{"compound": "monoclinic ZrO2", "system": "Zr-site Au (Au(Zr)), in its lowest form at each charge", "method": "DD-r²SCAN", "remark": "not checked against measurements", "lowest principal value of the elastic dipole (positive if it expands the crystal) (charge -1, Fermi level at the valence band top) [eV]": 0.3, "middle principal value of the elastic dipole (positive if it expands the crystal) (charge -1, Fermi level at the valence band top) [eV]": 5.1, "highest principal value of the elastic dipole (positive if it expands the crystal) (charge -1, Fermi level at the valence band top) [eV]": 11.5}
{"compound": "wurtzite AlN", "space_group": "P63mc", "system": "Mo on Al's site, in its lowest form at each charge", "method": "DFT-r2SCAN", "remark": "not checked against measurements", "lowest principal value of the elastic dipole (positive if it expands the crystal) (charge +1, Fermi level at the valence band top) [eV]": 6.2, "middle principal value of the elastic dipole (positive if it expands the crystal) (charge +1, Fermi level at the valence band top) [eV]": 6.2, "highest principal value of the elastic dipole (positive if it expands the crystal) (charge +1, Fermi level at the valence band top) [eV]": 9.1}
{"compound": "CuAu-I ordered In0.5Ga0.5As", "system": "antisite As on the Ga sublattice (As(Ga)), an ordered alloy, in its lowest form at each charge", "method": "DD-r²SCAN", "remark": "not checked against measurements", "lowest principal value of the elastic dipole (positive if it expands the crystal) (charge +1, Fermi level at the valence band top) [eV]": 1.9, "middle principal value of the elastic dipole (positive if it expands the crystal) (charge +1, Fermi level at the valence band top) [eV]": 5.1, "highest principal value of the elastic dipole (positive if it expands the crystal) (charge +1, Fermi level at the valence band top) [eV]": 5.1}
{"compound": "C54 TiSi2", "space_group": "Fddd", "system": "Al on Ti's site next to a vacancy of Ti, in the lowest form on its migration path", "method": "RPBE", "remark": "a rival form or path lies close; not checked against measurements", "lowest principal value of the elastic dipole (positive if it expands the crystal) [eV]": -5.9, "middle principal value of the elastic dipole (positive if it expands the crystal) [eV]": -0.7, "highest principal value of the elastic dipole (positive if it expands the crystal) [eV]": 1.8}
{"compound": "monoclinic Ga2O3", "system": "complex formed by Ga-site Mg and O-site C (Mg(Ga)–C(O)), in its lowest form at each charge", "method": "DFT-HSE06", "remark": "the supercell may bias an open shell's anisotropy; not checked against measurements", "lowest principal value of the elastic dipole (positive if it expands the crystal) (charge 0) [eV]": -0.4, "middle principal value of the elastic dipole (positive if it expands the crystal) (charge 0) [eV]": 10.4, "highest principal value of the elastic dipole (positive if it expands the crystal) (charge 0) [eV]": 13.4}
{"compound": "alpha-Al2O3", "space_group": "R-3c", "system": "Ag on Al's site, in its lowest form at each charge", "method": "DFT-HSE06", "remark": "the supercell may bias an open shell's anisotropy; not checked against measurements", "lowest principal value of the elastic dipole (positive if it expands the crystal) (charge 0) [eV]": 13.4, "middle principal value of the elastic dipole (positive if it expands the crystal) (charge 0) [eV]": 15.3, "highest principal value of the elastic dipole (positive if it expands the crystal) (charge 0) [eV]": 15.3}
{"compound": "4H-SiC", "system": "antisite C on the Si sublattice (C(Si)), in its lowest form at each charge", "method": "DD-r²SCAN", "remark": "not checked against measurements", "lowest principal value of the elastic dipole (positive if it expands the crystal) (charge 0) [eV]": -14.4, "middle principal value of the elastic dipole (positive if it expands the crystal) (charge 0) [eV]": -14.4, "highest principal value of the elastic dipole (positive if it expands the crystal) (charge 0) [eV]": -14.1}
{"compound": "HfO2", "space_group": "No. 29", "system": "complex formed by a missing O atom and O-site N (v(O)–N(O)), in its lowest form at each charge", "method": "DFT-r2SCAN", "remark": "not checked against measurements", "lowest principal value of the elastic dipole (positive if it expands the crystal) (charge -1, Fermi level at the valence band top) [eV]": -1.1, "middle principal value of the elastic dipole (positive if it expands the crystal) (charge -1, Fermi level at the valence band top) [eV]": -0.5, "highest principal value of the elastic dipole (positive if it expands the crystal) (charge -1, Fermi level at the valence band top) [eV]": 4.2}
{"compound": "diamond cubic Si", "space_group": "Fd-3m", "system": "Nb on Si's site, in its lowest form at each charge", "method": "DFT-r2SCAN", "lowest principal value of the elastic dipole (positive if it expands the crystal) (charge +1, Fermi level at the valence band top) [eV]": -10.3, "middle principal value of the elastic dipole (positive if it expands the crystal) (charge +1, Fermi level at the valence band top) [eV]": 5.9, "highest principal value of the elastic dipole (positive if it expands the crystal) (charge +1, Fermi level at the valence band top) [eV]": 5.9}
{"compound": "zircon (ZrSiO4)", "system": "Zr-site La (La(Zr)), in its lowest form at each charge", "method": "DFT-HSE06", "remark": "the supercell may bias an open shell's anisotropy; not checked against measurements", "lowest principal value of the elastic dipole (positive if it expands the crystal) (charge 0) [eV]": 22.5, "middle principal value of the elastic dipole (positive if it expands the crystal) (charge 0) [eV]": 26.0, "highest principal value of the elastic dipole (positive if it expands the crystal) (charge 0) [eV]": 30.6}
{"compound": "cubic BAs", "space_group": "No. 216", "system": "O interstitial defect (O(i)), in the lowest form on its migration path", "method": "DFT-r2SCAN", "remark": "not checked against measurements", "lowest principal value of the elastic dipole (positive if it expands the crystal) (charge 0) [eV]": 2.6, "middle principal value of the elastic dipole (positive if it expands the crystal) (charge 0) [eV]": 3.8, "highest principal value of the elastic dipole (positive if it expands the crystal) (charge 0) [eV]": 26.5}
{"compound": "wurtzite GaN", "space_group": "No. 186", "system": "Ag interstitial defect (Ag(i)), in its lowest form at each charge", "method": "DFT-HSE06", "remark": "not checked against measurements", "lowest principal value of the elastic dipole (positive if it expands the crystal) (charge +2, Fermi level at the valence band top) [eV]": 24.8, "middle principal value of the elastic dipole (positive if it expands the crystal) (charge +2, Fermi level at the valence band top) [eV]": 25.6, "highest principal value of the elastic dipole (positive if it expands the crystal) (charge +2, Fermi level at the valence band top) [eV]": 26.0}
{"compound": "Rh", "space_group": "Fm-3m", "system": "Ru on Rh's site next to a vacancy of Rh, in the lowest form on its migration path", "method": "DFT-r2SCAN", "remark": "a rival form or path lies close; the same calculation in PBEsol missed its lab check", "lowest principal value of the elastic dipole (positive if it expands the crystal) [eV]": -9.2, "middle principal value of the elastic dipole (positive if it expands the crystal) [eV]": -9.1, "highest principal value of the elastic dipole (positive if it expands the crystal) [eV]": -9.1}
{"compound": "InGaZnO4", "space_group": "No. 10", "system": "complex formed by a missing Ga atom and Ga-site Sn (v(Ga)–Sn(Ga)), with its cations ordered, in its lowest form at each charge", "method": "DFT-r2SCAN", "remark": "not checked against measurements", "lowest principal value of the elastic dipole (positive if it expands the crystal) (charge -2, Fermi level at the valence band top) [eV]": 5.5, "middle principal value of the elastic dipole (positive if it expands the crystal) (charge -2, Fermi level at the valence band top) [eV]": 12.7, "highest principal value of the elastic dipole (positive if it expands the crystal) (charge -2, Fermi level at the valence band top) [eV]": 18.7}
{"compound": "wurtzite ZnO", "system": "complex formed by a missing O atom and O-site N (v(O)–N(O)), in its lowest form at each charge", "method": "DD-r²SCAN", "remark": "not checked against measurements", "lowest principal value of the elastic dipole (positive if it expands the crystal) (charge -1, Fermi level at the valence band top) [eV]": -8.3, "middle principal value of the elastic dipole (positive if it expands the crystal) (charge -1, Fermi level at the valence band top) [eV]": -7.7, "highest principal value of the elastic dipole (positive if it expands the crystal) (charge -1, Fermi level at the valence band top) [eV]": -6.0}
{"compound": "alpha-quartz SiO2", "system": "O-site S (S(O)), in its lowest form at each charge", "method": "DD-r²SCAN", "remark": "not checked against measurements", "lowest principal value of the elastic dipole (positive if it expands the crystal) (charge 0) [eV]": 0.8, "middle principal value of the elastic dipole (positive if it expands the crystal) (charge 0) [eV]": 3.3, "highest principal value of the elastic dipole (positive if it expands the crystal) (charge 0) [eV]": 9.8}
{"compound": "bixbyite In2O3", "space_group": "No. 206", "system": "complex formed by an O interstitial and an O interstitial (O(i)–O(i)), in its lowest form at each charge", "method": "HSEsol", "remark": "the supercell may bias an open shell's anisotropy; not checked against measurements", "lowest principal value of the elastic dipole (positive if it expands the crystal) (charge +1, Fermi level at the valence band top) [eV]": 13.7, "middle principal value of the elastic dipole (positive if it expands the crystal) (charge +1, Fermi level at the valence band top) [eV]": 19.6, "highest principal value of the elastic dipole (positive if it expands the crystal) (charge +1, Fermi level at the valence band top) [eV]": 25.5}
{"compound": "zinc-blende GaAs", "space_group": "F-43m", "system": "interstitial Ru, in its lowest form at each charge", "method": "DFT-HSE06", "lowest principal value of the elastic dipole (positive if it expands the crystal) (charge +1, Fermi level at the valence band top) [eV]": 1.1, "middle principal value of the elastic dipole (positive if it expands the crystal) (charge +1, Fermi level at the valence band top) [eV]": 1.1, "highest principal value of the elastic dipole (positive if it expands the crystal) (charge +1, Fermi level at the valence band top) [eV]": 6.8}
{"compound": "β-Si3N4", "system": "Si-site As (As(Si)), in its lowest form at each charge", "method": "DFT-r2SCAN", "remark": "not checked against measurements", "lowest principal value of the elastic dipole (positive if it expands the crystal) (charge -1, Fermi level at the valence band top) [eV]": 0.4, "middle principal value of the elastic dipole (positive if it expands the crystal) (charge -1, Fermi level at the valence band top) [eV]": 5.0, "highest principal value of the elastic dipole (positive if it expands the crystal) (charge -1, Fermi level at the valence band top) [eV]": 18.9}
{"compound": "rutile GeO2", "space_group": "No. 136", "system": "O-site F (F(O)), in its lowest form at each charge", "method": "DFT-HSE06", "remark": "not checked against measurements", "lowest principal value of the elastic dipole (positive if it expands the crystal) (charge +1, Fermi level at the valence band top) [eV]": -4.3, "middle principal value of the elastic dipole (positive if it expands the crystal) (charge +1, Fermi level at the valence band top) [eV]": 3.0, "highest principal value of the elastic dipole (positive if it expands the crystal) (charge +1, Fermi level at the valence band top) [eV]": 9.9}
{"compound": "zinc blende GaP", "system": "missing Ga atom (v(Ga)), in its lowest form at each charge", "method": "DD-r²SCAN", "remark": "not checked against measurements", "lowest principal value of the elastic dipole (positive if it expands the crystal) (charge -1, Fermi level at the valence band top) [eV]": -6.4, "middle principal value of the elastic dipole (positive if it expands the crystal) (charge -1, Fermi level at the valence band top) [eV]": -6.3, "highest principal value of the elastic dipole (positive if it expands the crystal) (charge -1, Fermi level at the valence band top) [eV]": -1.0}
{"compound": "Si2N2O", "space_group": "Cmc21", "system": "Cr on Si's site, in its lowest form at each charge", "method": "DFT-HSE06", "remark": "the supercell may bias an open shell's anisotropy; not checked against measurements", "lowest principal value of the elastic dipole (positive if it expands the crystal) (charge 0) [eV]": 2.4, "middle principal value of the elastic dipole (positive if it expands the crystal) (charge 0) [eV]": 5.0, "highest principal value of the elastic dipole (positive if it expands the crystal) (charge 0) [eV]": 7.7}
{"compound": "MnP-type NiSi", "system": "Ni-site Pt (Pt(Ni))", "method": "DFT-PBEsol", "remark": "not checked against measurements", "lowest principal value of the elastic dipole (positive if it expands the crystal) [eV]": 7.5, "middle principal value of the elastic dipole (positive if it expands the crystal) [eV]": 7.9, "highest principal value of the elastic dipole (positive if it expands the crystal) [eV]": 8.5}
{"compound": "C", "space_group": "No. 227", "system": "complex formed by a substitutional Si impurity and a substitutional N impurity (Si(C)–N(C)), in its lowest form at each charge", "method": "DFT-r2SCAN", "lowest principal value of the elastic dipole (positive if it expands the crystal) (charge +1, Fermi level at the valence band top) [eV]": 21.8, "middle principal value of the elastic dipole (positive if it expands the crystal) (charge +1, Fermi level at the valence band top) [eV]": 25.1, "highest principal value of the elastic dipole (positive if it expands the crystal) (charge +1, Fermi level at the valence band top) [eV]": 25.1}
{"compound": "diamond-cubic Ge", "system": "complex formed by a substitutional P impurity and a substitutional As impurity (P(Ge)–As(Ge)), in its lowest form at each charge", "method": "DFT-HSE06", "remark": "the pair may not be bound", "lowest principal value of the elastic dipole (positive if it expands the crystal) (charge +1, Fermi level at the valence band top) [eV]": -2.5, "middle principal value of the elastic dipole (positive if it expands the crystal) (charge +1, Fermi level at the valence band top) [eV]": -2.5, "highest principal value of the elastic dipole (positive if it expands the crystal) (charge +1, Fermi level at the valence band top) [eV]": 7.1}
{"compound": "cubic InP", "space_group": "No. 216", "system": "complex formed by a H interstitial defect and In-site B (H(i)–B(In)), in its lowest form at each charge", "method": "DFT-HSE06", "lowest principal value of the elastic dipole (positive if it expands the crystal) (charge -1, Fermi level at the valence band top) [eV]": -14.6, "middle principal value of the elastic dipole (positive if it expands the crystal) (charge -1, Fermi level at the valence band top) [eV]": -14.6, "highest principal value of the elastic dipole (positive if it expands the crystal) (charge -1, Fermi level at the valence band top) [eV]": -3.8}
{"compound": "cassiterite (SnO2)", "system": "Sn-site Si (Si(Sn)), in its lowest form at each charge", "method": "HSEsol", "remark": "not checked against measurements", "lowest principal value of the elastic dipole (positive if it expands the crystal) (charge 0) [eV]": -24.8, "middle principal value of the elastic dipole (positive if it expands the crystal) (charge 0) [eV]": -18.2, "highest principal value of the elastic dipole (positive if it expands the crystal) (charge 0) [eV]": -16.6}
{"compound": "Al", "space_group": "No. 225", "system": "complex formed by a monovacancy and a substitutional Ru impurity (v(Al)–Ru(Al)), in the lowest form on its migration path", "method": "DFT-PBEsol", "remark": "a rival form or path lies close; this method missed its lab check", "lowest principal value of the elastic dipole (positive if it expands the crystal) [eV]": -8.2, "middle principal value of the elastic dipole (positive if it expands the crystal) [eV]": -8.2, "highest principal value of the elastic dipole (positive if it expands the crystal) [eV]": -7.0}
{"compound": "ordered Hf0.5Zr0.5O2", "space_group": "No. 7", "system": "complex formed by a missing O atom and Hf-site Al (v(O)–Al(Hf)), an ordered alloy, in its lowest form at each charge", "method": "DD-r²SCAN", "remark": "not checked against measurements", "lowest principal value of the elastic dipole (positive if it expands the crystal) (charge +1, Fermi level at the valence band top) [eV]": -8.2, "middle principal value of the elastic dipole (positive if it expands the crystal) (charge +1, Fermi level at the valence band top) [eV]": -0.2, "highest principal value of the elastic dipole (positive if it expands the crystal) (charge +1, Fermi level at the valence band top) [eV]": 5.8}
{"compound": "zinc blende Si0.5Ge0.5", "space_group": "No. 216", "system": "complex formed by a H interstitial defect and a missing Si atom (H(i)–v(Si)), an ordered alloy, in its lowest form at each charge", "method": "DFT-r2SCAN", "remark": "the spin is unsure; not checked against measurements", "lowest principal value of the elastic dipole (positive if it expands the crystal) (charge -1, Fermi level at the valence band top) [eV]": -5.5, "middle principal value of the elastic dipole (positive if it expands the crystal) (charge -1, Fermi level at the valence band top) [eV]": -5.5, "highest principal value of the elastic dipole (positive if it expands the crystal) (charge -1, Fermi level at the valence band top) [eV]": 1.4}
{"compound": "θ-CuAl2", "space_group": "I4/mcm", "system": "Fe on Cu's site", "method": "DFT-r2SCAN", "remark": "not checked against measurements", "lowest principal value of the elastic dipole (positive if it expands the crystal) [eV]": -2.9, "middle principal value of the elastic dipole (positive if it expands the crystal) [eV]": -0.3, "highest principal value of the elastic dipole (positive if it expands the crystal) [eV]": -0.3}